adsorbed Co monomer on N-modified Pt(111) (¼ ML N) by r2SCAN+rVV10 (remark: the added element's arrangement is assumed) -> distance to the nearest N atom (at its lowest site) 1.85 Å, height above the clean surface's outermost atom (at its lowest site) 0.81 Å, Bader charge (at its lowest site) 0.81 e, magnitude of its Hirshfeld spin moment (at its lowest site) 2.26 μB
a single Y adatom on bare TiN(100) by r2SCAN+rVV10 (remark: the program warned about an electronic state) -> distance to the nearest N atom (at its lowest site) 2.17 Å, height above the clean surface's outermost atom (at its lowest site) 2.17 Å, Bader charge (at its lowest site) 0.62 e, magnitude of its Hirshfeld spin moment (at its lowest site) 0.66 μB
one adsorbed Sb atom on the bare (10-10) surface of AlN by r2SCAN+rVV10 -> distance to the nearest N atom (at its lowest site) 2.19 Å, height above the clean surface's outermost atom (at its lowest site) 1.95 Å, Bader charge (at its lowest site) -0.12 e, magnitude of its Hirshfeld spin moment (at its lowest site) 0.79 μB
one Cr atom adsorbed on a monolayer of h-BN by r2SCAN+rVV10 -> distance to the nearest N atom (at its lowest site) 2.64 Å, height above the clean surface's outermost atom (at its lowest site) 2.66 Å, Bader charge (at its lowest site) 0.10 e, magnitude of its Hirshfeld spin moment (at its lowest site) 5.65 μB